We ran HSE06 on SnAu<sub>4</sub>BaSb<sub>2</sub> in No. 123 and found that its calculated band gap with spin-orbit coupling is 0.00 eV.
When RuFeV<sub>6</sub> in No. 65 is calculated with r2SCAN, the colour CIELAB (L*) is 83, the colour CIELAB (a*) is 0.00, the colour CIELAB (b*) is 5 and the colour CIELAB (C*) is 5.
When CaZnSi2O6 in C2/c is calculated with r2SCAN, the electron mass (at 8° from the normal to the ab plane) is 0.45 m_e, the electron mass (along b) is 0.52 m_e and the electron mass (at 8° from a) is 0.55 m_e.
We ran r2SCAN+rVV10 on SnLa<sub>6</sub>As<sub>2</sub>Te<sub>3</sub> in No. 12 and found that its calculated band gap with spin-orbit coupling is 0.00 eV.
When HfZrPd in P4/mmm is calculated with r2SCAN, the nearest neighbours (Hf–Pd) is 2.87 Å and the nearest neighbours (Zr–Pd) is 2.90 Å.
When Nb<sub>2</sub>ScC<sub>2</sub> in No. 15 is calculated with r2SCAN, the shear modulus is 104 GPa, the Young's modulus is 263 GPa, the Poisson ratio is 0.27, the density is 6.13 g/cm³, the hydrostatic bulk modulus is 187 GPa and the universal anisotropy index is 0.67.
When ZnCuPdMg in No. 216 is calculated with r2SCAN (remark: metallic, and in good metals electrons carry most of the heat), the bulk over shear modulus is 3.80, the longitudinal sound speed is 4.53 km/s, the transverse sound speed is 2.00 km/s, the mean sound speed is 2.26 km/s, the Debye temperature is 278 K and the minimum lattice thermal conductivity is 0.81 W/(m K).
When Sr2TmBiO6 in R-3 is calculated with r2SCAN shifted to the HSE06 gap (remark: 4f levels left out), the onset of direct absorption at 1 per μm is 4.20 eV, the calculated onset above band gap is 0.37 eV, the onset of direct absorption at 10 per μm is 4.48 eV, the direct absorption at 589 nm is 0.00 per μm and the efficiency of an ideal solar cell 0.5 μm thick by direct absorption is 0.0 %.
When In<sub>6</sub>La<sub>5</sub>Ba in No. 10 is calculated with r2SCAN, the plasma frequency is 2.48 eV, the rms Fermi velocity is 3.19 ×10⁵ m/s, the resistivity times mean free path is 29.6 ×10⁻¹⁶ Ω m², the lowest plasma frequency is 2.17 eV, the highest plasma frequency is 2.70 eV and the resistivity times mean free path along best axis is 23.8 ×10⁻¹⁶ Ω m².
When GaKH<sub>2</sub> in No. 63 is calculated with r2SCAN, the gap slope with pressure is 99.4 meV/GPa, the calculated gap slope with log volume is -1.99 eV, the calculated least direct gap slope with log volume is -2.07 eV and the hydrostatic bulk modulus is 20.1 GPa.
When YPt3Ga2 in P63/mmc is calculated with r2SCAN, the shear modulus is 60.1 GPa, the Young's modulus is 160 GPa, the Poisson ratio is 0.33, the density is 13.1 g/cm³, the hydrostatic bulk modulus is 150 GPa and the universal anisotropy index is 0.11.
When NpK<sub>3</sub>Si<sub>2</sub>O<sub>8</sub> in No. 12 is calculated with r2SCAN, the sizes of spin moments (with spin-orbit coupling, Np) is 1.67 μB and the net spin moment (with spin-orbit coupling) is 1.88 μB per formula unit.
When Ba2TaAs3 in Cmcm is calculated with r2SCAN+rVV10, the quadrupole coupling size (Ta) is 978 MHz and the highest NQR line (Ta) is 190 MHz.
When ZnCo<sub>3</sub>Sc<sub>2</sub> in No. 194 is calculated with r2SCAN, the magnetisation is 0.49 T and the spin polarisation at Fermi level is 2 %.
We ran r2SCAN on Na2BiCrSe4 in P2/m and found that its volume is 24.1 Å³/atom.
We ran r2SCAN+rVV10 on C<sub>15</sub>H<sub>11</sub>N<sub>3</sub>O<sub>6</sub> in No. 2 and found that its electron mass (at 5° from the normal to the bc plane) is 23 m_e.
We ran r2SCAN on tetragonal samarium copper germanide (SmCu2Ge2) in I4/mmm, no. 139 and found that its colour CIELAB (L*) is 75, its colour CIELAB (a*) is 4, its colour CIELAB (b*) is -1 and its colour CIELAB (C*) is 4.
When MgAc<sub>2</sub>PbO<sub>6</sub> in No. 14 is calculated with r2SCAN, the electron mass (along b) is 0.47 m_e, the electron mass (at 4° from the normal to the ab plane) is 0.59 m_e and the electron mass (at 4° from a) is 0.62 m_e.
When ZnPtSrSi<sub>2</sub> in No. 119 is calculated with r2SCAN, the states at the Fermi level per eV per atom of its element (Sr 4d) is 0.31, the states at the Fermi level per eV per atom of its element (Pt 5d) is 0.28, the states at the Fermi level per eV per atom of its element (Zn 3d) is 0.016 and the states at the Fermi level per eV per atom of its element (Si 3p) is 0.32.
We ran r2SCAN on Fe<sub>3</sub>MnTi<sub>4</sub> in No. 123 and found that its electrons per atom (filled shells, Ti 3d) is 2.9, its band centre from the Fermi level (filled shells, Ti 3d) is -2.15 eV, its electrons per atom (filled shells, Mn 3d) is 6.0, its band centre from the Fermi level (filled shells, Mn 3d) is -1.71 eV, its electrons per atom (filled shells, Fe 3d) is 7.0 and its band centre from the Fermi level (filled shells, Fe 3d) is -1.86 eV.
We ran r2SCAN on Al<sub>2</sub>Cu<sub>3</sub>Pd in No. 12 and found that its electrons per atom (filled shells, Pd 4d) is 9.4, its band centre from the Fermi level (filled shells, Pd 4d) is -4.03 eV, its electrons per atom (filled shells, Cu 3d) is 9.8, its band centre from the Fermi level (filled shells, Cu 3d) is -3.31 eV, its electrons per atom (filled shells, Al 3p) is 2.4 and its band centre from the Fermi level (filled shells, Al 3p) is -4.28 eV.
We ran r2SCAN+U+rVV10 on Al<sub>2</sub>MnCl<sub>8</sub> in No. 15 and found that its distance to the next valence band of its spin is 0.03 eV.
We ran r2SCAN on Ca4Pd4Si3 in C2/c and found that its electrons per atom (filled shells, Pd 4d) is 9.4, its band centre from the Fermi level (filled shells, Pd 4d) is -3.62 eV, its electrons per atom (filled shells, Si 3p) is 3.5 and its band centre from the Fermi level (filled shells, Si 3p) is -2.76 eV.
We ran r2SCAN on AcBa<sub>2</sub>TlO<sub>5</sub> in No. 36 and found that its electron mass (along a) is 0.48 m_e, its electron mass (along b) is 0.51 m_e and its electron mass (along c) is 0.69 m_e.